r²SCAN gives a Zn atom (bonded to 4 O; 2.90 Å from the defect) at an O vacancy (charge 0; the missing O was bonded to 1 In, 1 Ga and 2 Zn; nearest metals Ga at 1.5 Å, In at 2.0 Å, Zn at 2.1 Å, Zn at 2.8 Å and Zn at 2.9 Å) in amorphous In-Ga-Zn oxide (In:Ga:Zn = 5:1:6) (remark: such values missed their lab check; a learned potential made the glass) a quadrupole coupling C_Q of ⁶⁷Zn of 37.8 MHz and a field-gradient asymmetry η of 0.74.

r²SCAN predicts that a Zn atom (bonded to 4 O; 3.86 Å from the defect) at an O vacancy holding one H (charge -1; as H on metal; the missing O was bonded to 1 In and 3 Zn; nearest metals Zn at 1.8 Å, Zn at 2.2 Å, In at 2.3 Å, Zn at 2.5 Å and Zn at 3.1 Å) in amorphous InZnO_x (In/Zn = 1/5) (remark: such values missed their lab check; a learned potential made the glass; it may ionize in a larger cell; metals trap two of the electrons, and in HSE06 such forms are almost never as stable as charge +1) has a quadrupole coupling C_Q of ⁶⁷Zn of -21.8 MHz and a field-gradient asymmetry η of 0.56.

r²SCAN gives a Zn atom (bonded to 4 O; 3.72 Å from the defect) at an O vacancy (charge 0; the missing O was bonded to 1 In, 1 Ga and 2 Zn; nearest metals Ga at 1.5 Å, In at 1.9 Å, Zn at 2.2 Å, Zn at 2.5 Å and In at 3.5 Å) in amorphous InGaZnO4 quenched at 270 K/ps (remark: such values missed their lab check; a learned potential made the glass) a quadrupole coupling C_Q of ⁶⁷Zn of 24.6 MHz and a field-gradient asymmetry η of 0.47.

r²SCAN gives a Zn atom (with a share of the trapped electrons; neighbours O at 1.95, 1.97 and 2.01 Å; nearest metal In at 2.65 Å; 4.96 Å from the defect) at interstitial H (charge -1; as a hydroxyl; nearest metals Zn at 2.3 Å, In at 2.5 Å, In at 2.6 Å, In at 2.8 Å and In at 2.8 Å) in amorphous InZnO_x (In/Zn = 1/1) (remark: such values missed their lab check; a learned potential made the glass; metals trap two of the electrons, and in HSE06 such forms are almost never as stable as charge +1; includes a lasting rearrangement of the glass) a quadrupole coupling C_Q of ⁶⁷Zn of -14.1 MHz and a field-gradient asymmetry η of 0.67.

LAK on r²SCAN geometries predicts that a Zn atom (with a share of the trapped electrons; neighbours O at 1.96, 1.99 and 2.30 Å; nearest metal Zn at 2.42 Å; 3.77 Å from the defect) at interstitial H (charge -1; as a hydroxyl; nearest metals Zn at 2.6 Å, In at 2.7 Å, In at 2.7 Å, In at 2.8 Å and Zn at 3.0 Å) in amorphous In-Ga-Zn-O (In:Ga:Zn = 2:1:2) (remark: such values missed their lab check; a learned potential made the glass; metals trap two of the electrons, and in HSE06 such forms are almost never as stable as charge +1; includes a lasting rearrangement of the glass) has a quadrupole coupling C_Q of ⁶⁷Zn of 29.2 MHz and a field-gradient asymmetry η of 0.45.

HSE06 on r²SCAN geometries predicts that a Zn atom (bonded to 5 O; 3.01 Å from the defect) at interstitial H (charge -1; as H on metal; nearest metals Zn at 1.7 Å, Zn at 1.8 Å, Zn at 2.5 Å, Zn at 2.6 Å and Zn at 3.0 Å) in amorphous InZnO_x (In/Zn = 1/3) (remark: such values missed their lab check; a learned potential made the glass; usually not the lowest form at this charge; includes a lasting rearrangement of the glass) has a quadrupole coupling C_Q of ⁶⁷Zn of 21.5 MHz.

HSE06 on r²SCAN geometries predicts that a Zn atom (bonded to 4 O; 3.75 Å from the defect) at an O vacancy (charge +2; the missing O was bonded to 4 Zn; nearest metals Zn at 2.2 Å, Zn at 2.3 Å, Zn at 2.5 Å, Zn at 2.6 Å and Zn at 2.7 Å) in amorphous In-Ga-Zn-O (In:Ga:Zn = 1:3:6) (remark: such values missed their lab check; a learned potential made the glass) has a quadrupole coupling C_Q of ⁶⁷Zn of -17.7 MHz.

r²SCAN predicts that a Zn atom (bonded to 4 O; to 3 O without the defect; 3.50 Å from the defect) at an O vacancy (charge +2; the missing O was bonded to 2 Ga and 1 Zn; nearest metals Ga at 1.9 Å, Ga at 2.0 Å, Zn at 2.2 Å, Zn at 3.1 Å and Ga at 3.2 Å) in amorphous GaZnO_x (Ga/Zn = 1/1) (remark: such values missed their lab check; a learned potential made the glass; the sign means little, as η is near 1) has a quadrupole coupling C_Q of ⁶⁷Zn of -31.6 MHz and a field-gradient asymmetry η of 0.96.

r²SCAN with semicore states predicts that a Zn atom (bonded to 4 O at 1.96 to 2.00 Å) in amorphous GaZnO_x (Ga/Zn = 1/5) (sample 1, generated by quenching, no defect introduced) (remark: such values missed their lab check; a learned potential made the glass) has a quadrupole coupling C_Q of ⁶⁷Zn of 16.1 MHz.

HSE06 on r²SCAN geometries gives a Zn atom (bonded to 4 O; 3.73 Å from the defect) at interstitial H (charge +1; as a hydroxyl; nearest metals In at 2.6 Å, In at 2.8 Å, Ga at 2.8 Å, In at 2.9 Å and Ga at 3.1 Å) in amorphous In-Ga-Zn oxide (In:Ga:Zn = 2:1:1) (remark: such values missed their lab check; a learned potential made the glass) a quadrupole coupling C_Q of ⁶⁷Zn of -14.2 MHz.

HSE06 on r²SCAN geometries gives a Zn atom (bonded to 4 O; 3.34 Å from the defect) at interstitial H (charge -1; as a hydroxyl; nearest metals Zn at 2.3 Å, Zn at 2.3 Å, Ga at 2.5 Å, Ga at 2.8 Å and In at 3.0 Å) in amorphous In-Ga-Zn oxide (In:Ga:Zn = 1:1:2) (remark: such values missed their lab check; a learned potential made the glass; metals trap two of the electrons, and in HSE06 such forms are almost never as stable as charge +1) a quadrupole coupling C_Q of ⁶⁷Zn of 33.2 MHz.

LAK on r²SCAN geometries gives a Zn atom (bonded to 5 O at 2.03 to 2.16 Å) in amorphous InZnO_x (In/Zn = 5/1) (sample 2, generated by quenching, no defect introduced) (remark: such values missed their lab check; a learned potential made the glass) a quadrupole coupling C_Q of ⁶⁷Zn of 22.8 MHz.

r²SCAN predicts that a Zn atom (bonded to 4 O; 3.86 Å from the defect) at an O vacancy holding two H (charge +2; as one H on metal and a hydroxyl; the missing O was bonded to 2 In and 2 Zn; nearest metals Zn at 1.9 Å, In at 2.0 Å, In at 2.3 Å, Zn at 3.0 Å and Zn at 3.5 Å) in amorphous InZnO_x (In/Zn = 1/2) (remark: such values missed their lab check; a learned potential made the glass) has a quadrupole coupling C_Q of ⁶⁷Zn of 18.4 MHz and a field-gradient asymmetry η of 0.34.

LAK on r²SCAN geometries gives a Zn atom (neighbours O at 1.91, 1.95 and 2.10 Å; H at 1.61 Å; nearest metal Ga at 2.99 Å; 1.61 Å from the defect) at interstitial H (charge -1; as H on metal; nearest metals Zn at 1.6 Å, In at 2.1 Å, Ga at 2.4 Å, Ga at 3.1 Å and Ga at 3.2 Å) in amorphous In-Ga-Zn oxide (In:Ga:Zn = 1:3:2) (remark: such values missed their lab check; a learned potential made the glass; usually not the lowest form at this charge; includes a lasting rearrangement of the glass) a quadrupole coupling C_Q of ⁶⁷Zn of -23.3 MHz and a field-gradient asymmetry η of 0.65.

HSE06 on r²SCAN geometries predicts that a Zn atom (bonded to 4 O; 3.51 Å from the defect) at interstitial H (charge -1; as a hydroxyl; nearest metals Ga at 2.3 Å, Zn at 2.5 Å, Zn at 2.5 Å, Zn at 2.5 Å and Ga at 2.6 Å) in amorphous In-Ga-Zn-O (In:Ga:Zn = 4:2:3) (remark: such values missed their lab check; a learned potential made the glass; it may ionize in a larger cell; metals trap two of the electrons, and in HSE06 such forms are almost never as stable as charge +1) has a quadrupole coupling C_Q of ⁶⁷Zn of -28.4 MHz.

HSE06 on r²SCAN geometries predicts that a Zn atom (bonded to 4 O; 3.57 Å from the defect) at an O vacancy holding one H (charge -1; as H on metal; the missing O was bonded to 1 In, 1 Ga and 1 Zn; nearest metals Ga at 2.0 Å, In at 2.1 Å, Zn at 2.4 Å, In at 3.2 Å and Zn at 3.5 Å) in amorphous In-Ga-Zn-O (In:Ga:Zn = 1:1:4) (remark: such values missed their lab check; a learned potential made the glass; it may ionize in a larger cell; metals trap two of the electrons, and in HSE06 such forms are almost never as stable as charge +1) has a quadrupole coupling C_Q of ⁶⁷Zn of -9.6 MHz.

r²SCAN predicts that a Zn atom (bonded to 4 O; 3.79 Å from the defect) at interstitial H (charge -1; as H on metal; nearest metals In at 1.9 Å, In at 2.0 Å, In at 2.7 Å, Zn at 2.9 Å and In at 3.2 Å) in amorphous In-Ga-Zn-O (In:Ga:Zn = 3:1:1) (remark: such values missed their lab check; a learned potential made the glass; usually not the lowest form at this charge; includes a lasting rearrangement of the glass) has a quadrupole coupling C_Q of ⁶⁷Zn of 21.6 MHz and a field-gradient asymmetry η of 0.15.

HSE06 on r²SCAN geometries predicts that a Zn atom (bonded to 4 O at 1.98 to 2.06 Å) in amorphous In-Ga-Zn-O (In:Ga:Zn = 2:1:3) (sample 1, generated by quenching, no defect introduced) (remark: such values missed their lab check; a learned potential made the glass) has a quadrupole coupling C_Q of ⁶⁷Zn of 13.5 MHz.

LAK on r²SCAN geometries gives a Zn atom (bonded to 4 O; to 5 O without the defect; 3.54 Å from the defect) at an O vacancy (charge 0; the missing O was bonded to 2 In and 1 Ga; nearest metals In at 1.5 Å, In at 1.6 Å, Ga at 2.9 Å, Ga at 3.1 Å and In at 3.4 Å) in amorphous In-Ga-Zn-O (In:Ga:Zn = 3:1:2) (remark: such values missed their lab check; a learned potential made the glass; it may ionize in a larger cell; includes a lasting rearrangement of the glass) a quadrupole coupling C_Q of ⁶⁷Zn of -23.4 MHz.

r²SCAN gives a Zn atom (bonded to 4 O; 2.38 Å from the defect) at interstitial H (charge -1; as H on metal; nearest metals In at 2.0 Å, In at 2.0 Å, Zn at 2.4 Å, Zn at 2.8 Å and In at 3.6 Å) in amorphous In-Ga-Zn-O (In:Ga:Zn = 5:1:3) (remark: such values missed their lab check; a learned potential made the glass; usually not the lowest form at this charge) a quadrupole coupling C_Q of ⁶⁷Zn of 16.2 MHz and a field-gradient asymmetry η of 0.58.

LAK on r²SCAN geometries predicts that a Zn atom (bonded to 4 O; 2.56 Å from the defect) at interstitial H (charge +1; as a hydroxyl; nearest metals Ga at 2.4 Å, Zn at 2.5 Å, Zn at 2.5 Å, Zn at 2.6 Å and Zn at 2.8 Å) in amorphous GaZnO_x (Ga/Zn = 1/2) (remark: such values missed their lab check; a learned potential made the glass; includes a lasting rearrangement of the glass) has a quadrupole coupling C_Q of ⁶⁷Zn of 19.8 MHz.